Calculated properties

We ran DFT-PBEsol on SiC (P63mc) (+0.5% biaxial strain in the (0001) plane) and found that its lattice constant a is 3.096 Å, its unit cell dimension c is 40.27 Å, its crystallographic density Dx is 3.188 g/cm³, its average nearest-neighbor distance is 1.892 Å, its distance from silicon to the closest atom in its first coordination shell is 1.890 Å and its longest Si bond length in the first coordination shell is 1.896 Å. In experiments on unstrained SiC (4H, P63mc), the density is 3.21 g/cm³.
We ran r²SCAN+D3(BJ) on ordered PtSe1.75Te0.25 (Cm) ((001)-plane biaxial strain: -1.6%) and found that its lattice constant a is 10.22 Å, its unit cell dimension b is 7.426 Å, its unit cell dimension c is 8.405 Å, its crystallographic density Dx is 9.683 g/cm³, its average nearest-neighbor distance is 2.520 Å and its distance from platinum to the closest atom in its first coordination shell is 2.500 Å.
When LiMg2 (P-3m1) is calculated with DFT-PBEsol, the lattice constant a is 3.148 Å, the unit cell dimension c is 15.14 Å, the crystallographic density Dx is 1.420 g/cm³, the average nearest-neighbor distance is 3.080 Å, the distance from lithium to the closest atom in its first coordination shell is 3.039 Å and the longest Li bond length in the first coordination shell is 3.148 Å.
We ran DFT-PBEsol on Co3NiCu (R3m) (ε_[0001] = -1.6%, uniaxial) and found that its lattice constant a is 2.462 Å, its unit cell dimension c is 29.91 Å, its crystallographic density Dx is 9.486 g/cm³, its average nearest-neighbor distance is 2.414 Å, its distance from copper to the closest atom in its first coordination shell is 2.462 Å and its longest Cu bond length in the first coordination shell is 2.501 Å.